Calculated properties

PET-MAD, on structures that it relaxed and DFT didn't run on (0001) GaCo8Hf3 surface in R3m, #160 (remark: on the Co side of (0001), O next to Co, H to Co and Hf) finished: energy of H2O's fragments side by side by a learned potential, which relaxed the structures = -1.62 eV
HSE06 hybrid DFT run on Nb2Sr6O11 in P1, #1 finished: calculated band gap = 5.05 eV
the study of a defect in DD-RSH-CAM (with r2SCAN+rVV10's lattice and size correction) run on orthorhombic bismuth sulphide, H_i finished: defect's acceptor level by DD-RSH-CAM, above the valence-band top = 1.82 eV, defect's deepest level by DD-RSH-CAM, from the nearer band edge = 0.20 eV, interstitial hydrogen's donor level below the conduction-band bottom, by DD-RSH-CAM = 0.20 eV, formation energy of interstitial H⁺ at the valence-band top, from H2 gas, by DD-RSH-CAM = -0.52 eV
the study of adsorption in HSE06+D4 (starting from r2SCAN+rVV10's structures) run on AgSbP2Te6 in R-3, (0001) surface (remark: at this coverage) finished: adsorption energy of H by HSE06+D4 = 0.69 eV
the study of a defect (r2SCAN+rVV10, against HSE06's band edges, with one trapped carrier's self-interaction removed) run on ruthenium tetracarbonyl in Ibam, #72, N_O finished: defect's formation energy in mid-gap, under the growth that favours it = 1.25 eV
r2SCAN meta-GGA run on Al5Co2Ta in I4/mmm, #139 finished: spin polarisation of the current, negative for the minority spin = 0.00 %, lowest plasma frequency of any direction = 1.74 eV, highest plasma frequency of any direction = 2.00 eV, resistivity times mean free path = 57.3 10⁻¹⁶ Ω m², resistivity times mean free path, along the best axis = 44.5 10⁻¹⁶ Ω m², resistivity times mean free path, along the worst axis = 66.9 10⁻¹⁶ Ω m²
r2SCAN meta-GGA run on W2Mo3Si3 in Ibam, (101) surface finished: surface energy = 2.42 J/m²
r2SCAN+D4 run on ScBr in R-3m, no spin finished: density = 3.92 g/cm³, states at Fermi level = 2.175 per eV per atom
r2SCAN+rVV10 run on (0001) Sn3Zr5O surface in P63/mcm, #193 finished: work function = 3.39 eV
r2SCAN meta-GGA run on Mg2SnN in P63/mmc finished: net moment = 0.00 μB per atom
RPBE run on (100) SnHgCuAgTe4 surface in I-4, #82 finished: adsorption energy of H by RPBE = 0.47 eV
r2SCAN (on a learned potential's structures, which DFT didn't relax again where its forces were small, with any size correction from that potential's own relaxations) run on BaCa2As2O8 in R-3, #148 (remark: here with no correction for the supercell's size) finished: migration barrier for interstitial H in all three directions = 0.994 eV
r2SCAN+rVV10 run on Ca2GeO4 in Pbam finished: mean electron mass = 0.42 electron masses
r2SCAN+rVV10 run on (211) AgNd5Se8 surface in I-4, #82 finished: surface energy = 0.76 J/m²
r2SCAN meta-GGA run on (110) IrFeCuS4 surface in Imma, #74, slab: large finished: adsorption energy of H2O by r2SCAN = -0.81 eV, adsorption energy of NH3 by r2SCAN = -1.35 eV, adsorption energy of H2O less that of NH3 by r2SCAN = 0.543 eV
r2SCAN+U run on Al2V2O7 in C2/c finished: bulk modulus = 137 GPa
HSE06 hybrid DFT run on CdAg4Si2S7 in Cc, #9 finished: calculated band gap = 2.37 eV
r2SCAN meta-GGA run on NbMn2P12 in C2/c, (10-1) surface (remark: on (10−1), next to P) finished: barrier to splitting adsorbed NH3 in r2SCAN = 0.74 eV, energy of NH3's fragments side by side in r2SCAN = -0.77 eV, transition-state energy for splitting NH3 in r2SCAN = -0.292 eV
HSE06 hybrid DFT run on InZn3CuS5 in C2221, #20 finished: calculated band gap = 2.02 eV
r2SCAN meta-GGA run on Ni15ZrSb4 in P4/mmm, #123 (remark: the magnetic order is undecided) finished: net moment = 0.04 μB per atom
DFT (PBEsol) run on Mo2SbS2 in P21/m, #11 finished: energy of formation = -0.62 eV per atom
r2SCAN meta-GGA run on Ti4O in R-3, #148 finished: volume = 14.3 Å³ per atom
r2SCAN meta-GGA run on Sn4MnSe5 in I4, #79 finished: net moment = 0.00 μB per atom
r2SCAN+rVV10 run on La6Ge2AsTe3 in C2/m, #12 finished: elongation of the equilibrium shape = 1.01, flatness of the equilibrium shape = 1.001, mean surface energy of the equilibrium shape = 0.72 J/m², formation energy of a 5 nm particle = -1.432 eV per atom, sphericity of the equilibrium shape = 0.81